Calculated properties

r²SCAN+D3(BJ)-ATM gives ZrAuCl6 (#2) ((010) in-plane biaxial strain of -3%, no out-of-plane cell relaxation) a density of states N(E) averaged over approximately EF ± 0.2 eV of 0.561 states/eV per atom, a strain energy of 12.68 meV per atom and a ⟨σ∥⟩ (tension positive) of -2.902 GPa. r2SCAN predicts that MgZn2Se2Te (#8) has a volume of 26 Å3/atom. HSE06 predicts that SiGe2 (#44) has a calculated band gap of 1.1 eV. HISS gives ZnGeO3 (P-1) (on the lattice of ZnTiO3) a calculated minimum vertical band gap of 5.064 eV. PBEsol gives VFe2Rh (I4/mmm) (remark: doubtful) a formation energy per atom of -0.1 eV/atom. r2SCAN predicts that CsHSe3 (#4) has a lowest Γ-point phonon frequency excluding acoustic modes (imaginary reported as negative) of 18.79 cm⁻¹, an average ε∞ of 4.131 and a long-wavelength index of refraction (isotropic average) of 2.033. r2SCAN predicts that NaAg2Cl3 (#71) has a density of 4.130 g/cm³, an average distance from each atom to its closest neighbor of 2.652 Å, an a-axis length of 3.705 Å, a unit cell dimension b of 5.547 Å, a c-axis lattice parameter of 13.50 Å and a ⟨dNN⟩ (Na site, 8-fold coordination) of 3.132 Å. EAM (force field) predicts that Ta3W2Ti (P3m1) has a volume of 17 Å3/atom.